Q: What does LDA give for the (11-20) surface of Mo2CSi (P-6m2) (8.9 Å film)?
A: The computed band gap E_g is 0.00 eV.

Q: What does r2SCAN give for monoclinic Ba6PdN (C2/m)?
A: The lattice parameter a is 7.663 angstrom, the lattice constant b is 13.64 angstrom and the lattice parameter c is 7.528 angstrom.

Task: estimate the rev-vdW-DF2 result for the point defect V_Hf^0 (15-fold site) in orthorhombic Hf4Al3 (Cmmm) (28-atom cell).
Answer: average DOS within approximately ±0.4 eV of the Fermi level 0.655 states/eV per atom

Task: estimate the PBEsol result for cubic cadmium peroxide (Pa-3).
Answer: cell volume per atom 12.5 Å³ per atom